First-principles data

PBEsol on HSE06 geometries gives the Rh interstitial in corundum (Al₂O₃) (charge 0, spin 1/2, about C1 symmetry, nucleus: Al with 5 O at 1.80 to 1.98 Å, 2.42 Å from the atom with the most spin) a quadrupole coupling eQVzz/h of ²⁷Al of 5.26 MHz and a net spin on the atom (in its Voronoi cell) of -0.007 electrons.

DD-PBE0 on HSE06 geometries predicts that Li on Al's site next to Sc on Al's site in wurtzite AlN in P63mc (charge 0, spin 1, about Cs symmetry, nucleus: Al with 4 N at 1.87 to 1.88 Å, 1.88 Å from the atom with the most spin, mean of 2 alike) has a quadrupole coupling eQVzz/h of ²⁷Al of 3.22 MHz and a net spin on the atom (in its Voronoi cell) of -0.004 electrons.